Relaxed structures from a DFT study of these cases:
- C on O's site with added H near the interface of amorphous HfO2 on amorphous In3GaZn2O8
- C on O's site near the interface of amorphous HfO2 on amorphous In3GaZn2O8

They can include metastable forms and reference structures, such as a clean host or a free molecule. Learned potentials proposed many of the starting structures, and made any amorphous part.

A periodic cell (CGa10HHf40In30O159Zn20, charge +4, net moment 1 μB), relaxed in r2SCAN:
261
Lattice="11 0 0 0 11 0 0 0 26.6804" pbc="T T T"
O 4.313 5.777 0.344
In 1.718 9.3 0.302
O 5.096 0.009 0.524
O 3.468 8.293 0.748
Ga 0.828 4.121 0.763
O 10.493 5.421 0.893
In 9.627 1.854 0.982
Zn 5.079 1.893 1.074
O 0.4 7.814 1.147
O 6.97 5.328 1.442
Zn 6.904 7.427 1.442
O 7.417 9.662 1.496
O 8.854 7.364 1.609
In 9.623 9.409 1.823
O 0.568 2.648 1.915
O 0.709 10.236 1.943
O 1.926 5.063 2.024
In 4.855 9.525 1.998
In 1.863 0.986 2.055
In 3.657 6.515 2.148
Zn 7.226 0.416 2.303
In 8.866 5.272 2.311
O 3.566 2.19 2.388
Ga 0.731 6.485 2.422
O 9.237 0.417 2.499
O 6.386 2.258 2.548
Zn 5.93 4.114 2.481
O 9.117 3.209 2.735
O 5.384 7.622 2.779
O 3.144 10.442 2.967
Zn 3.015 3.799 3.308
O 2.117 7.345 3.327
O 4.588 5.016 3.485
O 5.813 10.703 3.564
O 10.517 5.875 3.665
In 1.572 9.263 3.74
Zn 4.325 0.927 3.769
In 10.972 3.44 3.939
O 10.295 9.082 3.911
Zn 7.778 2.396 3.95
O 0.71 1.3 4.216
O 7.894 5.61 4.218
In 9.993 0.127 4.523
In 5.799 6.559 4.647
In 9.262 7.361 4.658
O 1.853 3.828 4.851
O 7.306 8.06 4.919
O 8.05 0.659 4.956
In 6.688 9.923 5.323
O 3.554 1.424 5.419
O 7.053 3.046 5.644
O 9.763 3.596 5.61
O 3.883 6.859 5.707
Ga 8.067 4.617 5.811
O 1.914 9.211 5.799
In 1.586 1.408 6.149
In 2.639 5.228 6.188
O 6.296 5.438 6.328
O 4.775 9.725 6.311
O 10.792 0.059 6.501
O 9.917 7.945 6.546
Ga 3.444 8.437 6.501
Zn 5.475 3.527 6.746
Ga 4.276 0.441 6.79
In 7.648 1.407 6.943
Zn 0.357 9.16 6.938
O 7.513 10.33 7.22
O 5.593 1.533 7.406
O 8.797 5.301 7.407
O 0.976 5.493 7.365
O 3.809 4.112 7.453
In 10.533 3.94 7.604
O 2.77 0.47 7.843
O 0.873 2.301 7.931
Ga 9.1 7.054 7.878
O 9.106 2.267 8.091
Zn 6.479 5.954 8.134
O 3.043 8.14 8.314
In 10.386 0.54 8.506
O 6.412 3.992 8.732
O 7.513 7.515 8.731
O 0.606 9.7 8.873
Zn 1.214 6.346 9.022
In 7.075 9.616 9.084
Zn 2.185 2.045 9.339
O 10.312 6.986 9.268
In 2.714 9.999 9.336
Zn 5.441 1.192 9.374
In 4.436 4.335 9.458
O 4.937 10.278 9.579
O 7.3 1.119 9.713
In 8.07 3.291 9.734
O 9.131 9.943 9.725
O 10.133 4.208 9.764
O 5.335 6.293 9.821
O 4.068 2.372 9.921
O 2.698 5.386 10.094
In 3.58 7.296 10.188
Ga 10.578 8.704 10.199
O 10.513 1.133 10.475
O 1.328 7.592 10.631
Ga 9.813 5.835 10.781
O 2.44 0.377 10.866
In 6.997 6.981 11.026
O 8.023 5.161 11.076
O 6.651 9.017 11.132
In 8.596 0.51 11.183
O 1.735 2.864 11.195
O 9.141 7.535 11.398
O 3.514 8.871 11.517
Ga 5.075 9.919 11.524
In 10.679 2.966 11.553
Zn 0.773 0.258 11.753
O 8.592 2.646 11.752
In 3.656 1.851 11.928
In 2.103 4.721 12.035
O 0.019 9.49 11.972
O 5.41 0.639 12.234
O 10.933 5.14 12.154
O 4.138 3.935 12.338
In 1.645 8.151 12.63
Zn 8.035 4.27 12.815
O 5.95 6.421 12.851
O 8.319 10.63 13.021
O 10.961 1.376 13.126
In 9.389 8.675 13.098
O 2.879 6.351 13.287
Ga 4.585 5.35 13.373
O 5.247 9.597 13.601
O 6.601 2.159 13.804
O 10.954 7.374 13.795
O 2.991 1.19 13.901
C 6.56 3.348 13.911
O 1.257 3.862 13.944
Hf 6.583 0.056 14.057
Zn 6.027 7.864 14.085
O 9.115 4.728 14.345
Hf 0.013 5.484 14.364
O 7.893 8.246 14.41
H 3.607 1.687 14.496
Zn 3.575 10.126 14.47
Zn 9.728 0.628 14.563
O 2.3 8.656 14.577
Hf 1.027 2.039 14.788
O 4.403 5.288 15.233
O 8.088 0.374 15.442
O 0.406 10.954 15.403
Zn 8.419 6.851 15.536
Hf 3.091 7.007 15.495
O 10.268 2.544 15.563
O 4.905 7.948 15.71
O 4.725 2.313 15.824
O 1.494 5.809 15.888
O 5.753 10.765 16.067
Hf 5.707 4.003 16.183
O 7.16 5.465 16.233
O 10.012 5.97 16.246
O 3.008 10.556 16.277
O 2.192 2.278 16.406
O 7.409 2.814 16.423
Hf 9.1 3.98 16.425
Hf 1.196 9.753 16.762
Hf 4.191 0.921 17.076
O 7.569 7.853 17.151
Hf 5.783 8.953 17.207
Hf 7.771 0.952 17.327
O 2.386 7.857 17.294
O 10.706 8.295 17.409
O 10.951 4.111 17.655
Hf 0.577 6.419 17.667
O 9.454 10.688 17.729
Hf 1.786 3.333 17.994
O 5.56 4.439 18.185
Hf 7.015 6.095 18.233
O 9.182 2.083 18.306
O 8.468 4.681 18.268
O 5.926 1.3 18.369
Hf 8.982 8.824 18.419
O 5.26 7.409 18.457
O 4.443 9.999 18.465
O 7.168 10.034 18.501
O 1.252 10.725 18.501
O 3.414 2.097 18.684
O 2.094 5.212 18.717
O 0.864 2.112 19.231
Hf 10.405 0.584 19.325
Hf 9.898 3.713 19.507
O 10.608 5.967 19.507
O 8.202 7.187 19.523
Hf 3.556 8.204 19.464
Hf 5.235 2.949 19.609
O 1.49 7.795 19.807
Hf 2.455 0.777 20.147
O 9.959 9.498 20.06
Hf 5.883 10.691 20.064
O 6.894 2.745 20.523
O 4.548 1.127 20.722
Hf 1.465 5.83 20.667
O 3.615 6.594 20.655
O 9.769 1.984 20.765
O 8.635 4.617 20.76
O 2.704 9.816 20.759
O 5.029 9.066 20.894
O 0.409 4.049 21.026
O 0.615 0.235 21.054
O 4.34 3.824 21.155
Hf 9.246 6.441 21.178
Hf 0.685 9.13 21.262
O 7.332 10.735 21.357
O 2.292 2.018 21.736
O 0.07 7.043 21.905
Hf 0.275 2.208 22.148
O 8.024 7.709 22.135
Hf 7.502 3.659 22.167
Hf 4.335 5.614 22.331
O 6.36 5.349 22.371
O 2.204 5.694 22.543
Hf 4.145 2.226 22.724
Hf 3.878 9.219 22.658
Hf 8.206 9.627 22.697
O 1.955 8.625 22.847
O 10.215 9.458 22.833
O 4.196 0.116 23.126
O 8.776 5.386 23.111
O 6.19 2.443 23.264
O 8.934 2.675 23.325
O 4.79 7.467 23.29
O 3.998 4.104 23.647
O 0.589 0.738 23.753
O 0.459 3.324 23.839
Hf 7.221 6.697 23.853
Hf 1.318 6.927 23.87
O 8.622 0.001 24.268
O 7.251 8.752 24.273
O 3.22 1.895 24.59
Hf 9.738 4.248 24.596
Hf 7.521 1.755 24.734
Hf 10.499 10.299 24.742
O 6.127 0.259 24.934
O 10.894 5.97 24.91
O 3.732 9.262 24.873
O 5.712 5.839 24.994
O 2.797 6.347 25.034
Hf 4.124 0.174 25.307
Hf 1.177 1.931 25.314
O 0.583 8.551 25.266
O 8.025 3.582 25.501
O 8.367 6.361 25.515
Hf 3.854 4.344 25.635
Hf 4.454 7.434 25.649
Hf 7.257 9.943 26.115
O 10.855 0.594 26.246
O 10.586 3.141 26.206
O 9.274 9.203 26.235
O 5.298 3.167 26.345
O 2.156 3.559 26.301
Zn 6.738 4.749 26.314
Hf 10.01 7.168 26.381
O 2.391 0.362 26.536
O 6.05 8.305 26.553
O 7.922 1.009 26.668

A periodic cell (CGa10HHf40In30O159Zn20, charge +4, net moment 1 μB), relaxed in r2SCAN:
261
Lattice="11 0 0 0 11 0 0 0 26.6804" pbc="T T T"
O 7.876 0.902 0.058
O 4.354 5.704 0.33
In 1.723 9.239 0.277
O 5.082 10.982 0.536
Ga 0.836 4.073 0.749
O 3.463 8.226 0.734
O 10.501 5.384 0.905
In 9.634 1.811 0.962
Zn 5.03 1.873 1.051
O 0.377 7.78 1.146
O 6.993 5.306 1.44
Zn 6.918 7.386 1.469
O 7.442 9.577 1.505
O 8.847 7.329 1.615
In 9.688 9.356 1.806
O 0.577 2.602 1.918
O 0.744 10.183 1.949
In 1.87 0.938 2.048
O 1.935 5.03 1.999
In 4.818 9.473 1.967
Zn 7.197 0.413 2.115
In 3.666 6.465 2.112
In 8.886 5.232 2.332
O 3.567 2.146 2.393
Ga 0.741 6.447 2.416
O 9.209 0.352 2.472
O 6.395 2.234 2.51
Zn 5.934 4.096 2.466
O 9.123 3.162 2.747
O 5.387 7.588 2.771
O 3.157 10.399 2.993
Zn 3.02 3.768 3.287
O 2.135 7.3 3.319
O 4.598 4.985 3.486
O 5.852 10.69 3.477
O 10.52 5.875 3.665
Zn 4.334 0.876 3.774
In 1.598 9.212 3.781
Zn 7.756 2.34 3.933
In 10.978 3.381 3.948
O 10.318 9.06 3.911
O 0.71 1.262 4.231
O 7.907 5.604 4.224
In 9.99 0.091 4.532
In 5.799 6.554 4.654
In 9.268 7.353 4.673
O 1.852 3.834 4.812
O 7.306 8.061 4.898
O 8.055 0.652 4.958
In 6.685 9.927 5.297
O 3.572 1.378 5.421
O 7.105 3.049 5.636
O 9.827 3.656 5.643
O 3.904 6.879 5.733
Ga 8.129 4.618 5.818
O 1.928 9.166 5.842
In 2.607 5.268 6.112
In 1.602 1.36 6.179
O 6.324 5.43 6.33
O 4.788 9.715 6.332
O 10.783 0.072 6.526
O 9.939 7.971 6.538
Ga 3.458 8.425 6.603
Zn 5.521 3.536 6.692
Ga 4.3 0.436 6.832
In 7.671 1.407 6.965
Zn 0.366 9.188 6.979
O 7.488 10.341 7.198
O 3.806 4.079 7.302
O 5.599 1.58 7.414
O 8.822 5.354 7.416
O 1.072 5.544 7.443
In 10.594 4.007 7.652
O 2.783 0.428 7.852
O 0.906 2.333 7.931
Ga 9.169 7.104 7.912
O 9.127 2.308 8.078
Zn 6.572 6.005 8.125
O 3.049 8.072 8.427
In 10.399 0.571 8.552
O 6.407 4.021 8.701
O 7.576 7.581 8.745
O 0.61 9.709 8.898
Zn 1.445 6.663 8.965
In 7.073 9.708 9.095
In 4.377 4.479 9.244
Zn 2.202 2.064 9.348
O 10.424 7.018 9.263
Zn 5.44 1.355 9.424
In 2.732 9.961 9.412
O 4.958 10.43 9.621
O 7.314 1.133 9.703
In 8.065 3.316 9.714
O 5.38 6.366 9.736
O 9.134 10.005 9.719
O 10.097 4.235 9.78
O 4.085 2.563 10.013
O 2.794 5.526 10.171
Ga 10.563 8.752 10.249
O 10.47 1.188 10.505
In 3.771 7.343 10.602
O 2.31 0.521 10.7
O 1.373 7.705 10.744
Ga 9.815 5.897 10.756
In 7.032 7.069 11.016
O 8.025 5.238 11.105
O 6.665 9.125 11.148
In 8.572 0.512 11.25
O 1.722 2.993 11.225
O 9.181 7.638 11.333
O 3.506 9.148 11.543
In 10.642 3.012 11.568
Ga 5.151 10.125 11.582
O 8.524 2.664 11.738
Zn 0.765 0.331 11.825
H 4.854 3.926 11.782
In 3.5 1.808 11.958
In 1.996 4.864 12.018
O 10.943 9.592 12.03
O 5.45 0.935 12.242
O 10.865 5.204 12.17
O 4.181 3.964 12.477
O 5.382 6.888 12.487
In 1.514 8.255 12.74
Zn 8.019 4.164 12.819
O 10.836 1.49 13.115
In 9.248 8.75 13.109
O 8.214 10.706 13.119
O 2.774 6.422 13.257
Ga 4.571 5.573 13.483
O 2.592 0.932 13.607
O 5.206 9.902 13.634
C 6.326 4.365 13.701
O 10.822 7.44 13.828
O 1.237 3.929 13.946
Zn 5.924 8.134 13.968
O 7.768 7.727 14.067
Hf 6.332 0.509 14.218
O 9.151 4.548 14.374
Hf 10.958 5.543 14.379
Zn 3.39 10.321 14.379
Zn 9.704 0.672 14.575
Hf 1.148 2.021 14.667
O 2.231 8.742 14.668
O 5.218 2.065 15.112
O 4.196 5.386 15.284
O 8.001 0.674 15.409
O 0.39 10.934 15.365
O 10.402 2.416 15.626
Zn 8.237 6.765 15.606
Hf 3.076 7.112 15.579
O 4.892 8.061 15.652
O 1.402 5.967 15.863
Hf 5.658 3.993 15.951
O 5.767 10.816 16.121
O 2.415 2.357 16.226
O 9.898 5.92 16.278
O 3.046 10.707 16.304
Hf 9.248 3.819 16.383
O 6.828 5.568 16.389
O 7.396 2.965 16.514
Hf 1.25 9.796 16.703
Hf 4.242 1.218 16.846
O 7.578 8.037 17.05
Hf 5.749 9.046 17.2
Hf 7.737 1.008 17.359
O 4.454 3.484 17.423
O 2.464 7.903 17.371
O 10.736 8.307 17.379
O 0.101 4.128 17.581
Hf 0.563 6.413 17.685
O 9.43 10.759 17.678
Hf 2.016 3.341 17.91
O 8.628 4.765 18.196
O 5.867 1.328 18.28
O 9.191 2.18 18.255
Hf 6.917 6.21 18.343
Hf 8.994 8.873 18.349
O 5.248 7.444 18.424
O 4.444 9.957 18.538
O 7.17 10.109 18.52
O 1.221 10.719 18.485
O 3.304 1.85 18.669
O 2.117 5.221 18.717
O 0.855 2.188 19.14
O 6.055 4.755 19.226
Hf 10.441 0.599 19.268
Hf 3.533 8.209 19.422
Hf 5.191 2.984 19.48
Hf 10.109 3.69 19.48
O 10.613 5.869 19.504
O 8.3 7.222 19.478
O 1.432 7.743 19.774
O 9.966 9.531 20.007
Hf 2.46 0.691 20.123
Hf 5.868 10.732 20.075
O 6.785 2.404 20.516
O 3.601 6.597 20.649
O 4.477 1.068 20.74
O 9.798 1.973 20.734
O 8.668 4.486 20.683
Hf 1.502 5.81 20.667
O 2.671 9.728 20.752
O 5.041 9.066 20.919
O 0.596 0.204 21.028
O 4.255 3.722 21.126
O 0.466 4.016 21.07
Hf 9.246 6.335 21.149
Hf 0.649 9.09 21.229
O 7.304 10.66 21.413
O 2.268 1.944 21.742
O 0.054 6.978 21.884
Hf 7.493 3.46 21.997
Hf 0.291 2.141 22.133
O 8.006 7.613 22.1
Hf 4.376 5.513 22.232
O 6.395 5.186 22.36
O 2.245 5.652 22.543
Hf 3.878 9.137 22.625
Hf 4.124 2.16 22.672
Hf 8.175 9.527 22.693
O 1.934 8.566 22.834
O 10.188 9.405 22.819
O 4.164 0.04 23.13
O 8.832 5.323 23.065
O 6.176 2.361 23.271
O 8.871 2.593 23.314
O 4.79 7.365 23.277
O 4.016 4.059 23.619
O 0.582 0.667 23.752
O 0.426 3.247 23.843
Hf 7.245 6.559 23.796
Hf 1.341 6.865 23.85
O 7.242 8.621 24.284
O 8.582 10.906 24.311
O 3.211 1.846 24.581
Hf 9.709 4.188 24.57
Hf 7.477 1.71 24.711
Hf 10.49 10.236 24.72
O 6.118 0.168 24.931
O 10.919 5.894 24.903
O 3.749 9.186 24.871
O 5.75 5.775 24.993
O 2.801 6.298 25.066
Hf 4.113 0.113 25.276
Hf 1.171 1.879 25.301
O 0.573 8.486 25.259
O 8.401 6.227 25.488
O 8.056 3.469 25.565
Hf 3.862 4.281 25.596
Hf 4.482 7.359 25.602
Hf 7.271 9.853 26.052
O 10.833 0.541 26.238
O 10.601 3.103 26.213
O 9.276 9.121 26.233
O 5.322 3.105 26.307
O 2.17 3.499 26.297
Zn 6.761 4.689 26.311
Hf 10.026 7.09 26.347
O 2.384 0.295 26.526
O 6.046 8.271 26.603

A periodic cell (CGa10HHf40In30O159Zn20, charge +3), relaxed in r2SCAN:
261
Lattice="11 0 0 0 11 0 0 0 26.6804" pbc="T T T"
O 4.314 5.772 0.346
In 1.703 9.292 0.305
O 5.072 0.015 0.53
O 3.458 8.291 0.742
Ga 0.824 4.113 0.767
O 10.481 5.411 0.904
In 9.621 1.853 0.992
Zn 5.058 1.897 1.08
O 0.388 7.809 1.152
O 6.967 5.333 1.447
Zn 6.893 7.434 1.451
O 7.404 9.662 1.495
O 8.844 7.362 1.621
In 9.605 9.408 1.83
O 0.556 2.645 1.932
O 0.688 10.234 1.942
O 1.919 5.067 2.018
In 4.83 9.528 1.996
In 1.848 0.981 2.052
In 3.642 6.517 2.143
Zn 7.212 0.429 2.288
In 8.855 5.27 2.332
O 3.546 2.193 2.39
Ga 0.717 6.48 2.428
O 9.22 0.417 2.507
O 6.376 2.272 2.545
Zn 5.913 4.125 2.475
O 9.103 3.207 2.762
O 5.363 7.627 2.778
O 3.115 10.44 2.975
Zn 3.001 3.804 3.318
O 2.103 7.353 3.321
O 4.575 5.023 3.486
O 5.784 10.72 3.544
O 10.5 5.886 3.673
In 1.536 9.263 3.749
Zn 4.288 0.929 3.782
O 10.266 9.09 3.924
Zn 7.736 2.418 3.978
In 10.951 3.435 3.973
O 7.877 5.602 4.246
O 0.669 1.299 4.252
In 9.944 0.132 4.548
In 5.769 6.562 4.659
In 9.233 7.362 4.666
O 1.833 3.869 4.842
O 7.276 8.071 4.878
O 8.002 0.681 4.96
In 6.643 9.927 5.298
O 3.51 1.438 5.42
O 9.746 3.621 5.645
O 7.02 3.059 5.688
O 3.848 6.871 5.717
O 1.843 9.202 5.811
Ga 8.043 4.623 5.856
In 1.537 1.346 6.191
In 2.613 5.23 6.218
O 4.727 9.72 6.293
O 6.28 5.468 6.356
O 10.704 0.065 6.544
Ga 3.385 8.445 6.514
O 9.87 7.92 6.562
Ga 4.243 0.444 6.785
Zn 5.445 3.539 6.812
In 7.598 1.394 6.977
Zn 0.28 9.172 6.964
O 7.469 10.312 7.18
O 5.54 1.54 7.43
O 0.94 5.496 7.383
O 3.8 4.179 7.511
O 8.755 5.277 7.48
In 10.514 3.942 7.648
O 2.714 0.415 7.785
Ga 9.058 7.046 7.913
O 0.822 2.281 7.964
O 9.044 2.289 8.12
Zn 6.375 5.992 8.162
O 2.949 8.116 8.325
In 10.331 0.555 8.582
O 7.462 7.547 8.729
O 6.336 4.014 8.778
O 0.543 9.706 8.888
Zn 1.213 6.45 8.991
In 6.999 9.685 9.063
O 10.292 6.986 9.281
In 2.644 10.016 9.335
Zn 5.353 1.21 9.428
Zn 2.068 2.061 9.427
O 7.225 0.988 9.638
In 4.373 4.353 9.559
O 4.84 10.276 9.58
In 8.041 3.388 9.712
O 9.096 9.936 9.718
O 10.088 4.187 9.832
O 3.973 2.383 9.942
O 5.292 6.333 9.873
O 2.639 5.462 10.097
In 3.547 7.358 10.236
Ga 10.543 8.722 10.262
O 10.353 1.2 10.558
O 1.277 7.646 10.684
O 2.278 0.451 10.756
Ga 9.812 5.876 10.815
O 8.034 5.263 11.046
In 7.029 7.072 10.959
O 6.588 9.061 11.106
In 8.474 0.434 11.189
O 1.624 2.914 11.236
O 9.186 7.621 11.423
O 3.466 8.932 11.568
Ga 5.039 9.981 11.576
O 8.324 2.601 11.737
In 10.549 3.021 11.665
Zn 0.721 0.362 11.85
In 3.549 1.865 11.979
H 6.293 2.844 11.96
In 2.061 4.776 12.03
O 0.016 9.567 12.044
O 5.337 0.726 12.183
O 4.107 4.02 12.214
O 10.897 5.163 12.197
C 7.155 2.987 12.622
In 1.631 8.215 12.686
O 6.107 6.373 12.914
O 8.185 10.556 13.005
Zn 7.632 4.854 13.051
O 10.818 1.506 13.172
In 9.402 8.744 13.169
Ga 4.609 5.364 13.325
O 2.959 6.419 13.283
O 5.239 9.711 13.607
O 2.651 0.96 13.654
O 7.109 2.125 13.666
O 10.98 7.38 13.834
O 1.331 3.912 13.938
Zn 6.06 7.998 14.034
Hf 6.598 0.265 14.093
Zn 3.468 10.286 14.319
O 9.09 4.87 14.381
Hf 0.034 5.489 14.406
O 7.931 8.136 14.402
Zn 9.735 0.888 14.703
Hf 1.227 2.025 14.709
O 2.3 8.674 14.663
O 4.49 5.219 15.177
O 0.447 0.044 15.452
O 8.163 0.284 15.483
Zn 8.472 6.776 15.527
Hf 3.161 7.01 15.492
O 10.396 2.656 15.556
O 4.918 2.226 15.688
O 4.976 7.914 15.694
O 1.555 5.824 15.912
Hf 5.781 3.935 16.178
O 7.191 5.417 16.237
O 3.072 10.579 16.243
O 5.848 10.769 16.151
O 10.076 5.963 16.319
O 2.337 2.355 16.358
O 7.481 2.774 16.418
Hf 9.148 3.968 16.433
Hf 1.265 9.766 16.696
Hf 4.254 0.951 16.992
O 7.608 7.816 17.149
Hf 5.821 8.941 17.195
Hf 7.791 0.9 17.332
O 2.504 7.832 17.341
O 10.784 8.301 17.396
O 10.986 4.097 17.701
Hf 0.644 6.427 17.694
O 9.478 10.653 17.745
Hf 1.819 3.32 17.978
O 5.549 4.369 18.126
Hf 7.036 6.081 18.221
O 9.229 2.045 18.308
O 8.476 4.641 18.294
O 5.954 1.28 18.382
Hf 9.033 8.785 18.397
O 5.302 7.364 18.458
O 4.473 9.948 18.469
O 7.205 9.984 18.521
O 1.301 10.691 18.482
O 3.449 2.068 18.656
O 2.14 5.177 18.74
O 0.911 2.071 19.212
Hf 10.449 0.552 19.308
Hf 3.568 8.166 19.413
Hf 9.917 3.678 19.508
O 10.634 5.952 19.522
O 8.225 7.155 19.519
Hf 5.25 2.91 19.602
O 1.498 7.753 19.789
Hf 2.494 0.733 20.1
O 9.992 9.45 20.055
Hf 5.906 10.65 20.051
O 6.921 2.762 20.514
O 4.577 1.102 20.714
Hf 1.485 5.796 20.672
O 3.625 6.577 20.66
O 2.732 9.77 20.74
O 9.813 1.943 20.768
O 8.694 4.589 20.8
O 5.065 9.04 20.906
O 0.658 0.198 21.04
O 0.452 4.009 21.019
O 4.36 3.802 21.154
Hf 9.265 6.429 21.169
Hf 0.71 9.1 21.248
O 7.353 10.734 21.354
O 2.326 1.98 21.708
O 0.085 7.021 21.918
Hf 0.325 2.175 22.126
O 8.04 7.698 22.135
Hf 7.504 3.656 22.171
Hf 4.342 5.596 22.324
O 6.367 5.348 22.361
O 2.214 5.675 22.555
Hf 3.896 9.198 22.635
Hf 4.154 2.204 22.715
Hf 8.218 9.618 22.688
O 1.97 8.603 22.843
O 10.227 9.453 22.828
O 4.206 0.096 23.122
O 8.77 5.378 23.136
O 6.193 2.431 23.267
O 8.917 2.663 23.338
O 4.798 7.447 23.299
O 4.003 4.084 23.647
O 0.609 0.715 23.753
O 0.457 3.295 23.831
Hf 7.22 6.694 23.849
Hf 1.317 6.915 23.867
O 7.253 8.748 24.267
O 8.621 10.99 24.273
O 3.219 1.876 24.584
Hf 9.743 4.225 24.59
Hf 7.52 1.75 24.738
Hf 10.501 10.289 24.736
O 6.125 0.25 24.944
O 10.89 5.955 24.916
O 3.734 9.248 24.868
O 5.713 5.823 24.994
O 2.794 6.334 25.041
Hf 4.12 0.157 25.302
Hf 1.178 1.918 25.313
O 0.58 8.539 25.265
O 8.036 3.57 25.523
O 8.35 6.373 25.529
Hf 3.855 4.338 25.632
Hf 4.453 7.425 25.641
Hf 7.262 9.932 26.109
O 10.847 0.591 26.241
O 10.593 3.135 26.212
O 9.274 9.194 26.24
O 5.299 3.166 26.349
O 2.159 3.545 26.307
Zn 6.747 4.751 26.316
Hf 10.002 7.155 26.386
O 2.382 0.35 26.535
O 6.045 8.301 26.549
O 7.92 1 26.676
